First-principles data

LaMnMg2 [P4/mmm]
functional: GGA-PBE
magnetization M: 0.9 μB per atom